DFT results

[LAK ΔSCF on r2SCAN geometries] a-InGaZnO4 model prepared by cooling at 3 K/ps, Ga atom (with a share of the trapped electrons; neighbours O at 1.84, 1.96 and 1.97 Å; nearest metal Zn at 2.44 Å; 1.64 Å from the defect) at an O vacancy holding one H (charge -1; as H on metal; the missing O was bonded to 2 Ga and 2 Zn; nearest metals Ga at 1.6 Å, Zn at 1.7 Å, Zn at 2.0 Å, Ga at 2.5 Å and Zn at 3.4 Å) (remark: not checked against measurements; a learned potential made the glass; it may ionize in a larger cell; metals trap two of the electrons, and in HSE06 such forms are almost never as stable as charge +1; without the cell's charged background, about 0.2 eV higher per unit of positive charge): Ga 2p core-level shift (CLS) from the mean Ga binding energy in the pristine film = -0.76 eV